First-principles data

At the hybrid DFT (HSE06) level, rock-salt MgSe in Fm-3m (remark: doubtful: it includes the strain energy of another functional's geometry) shows a ΔE relative to the NiAs-type structure of -5.56 meV atom⁻¹.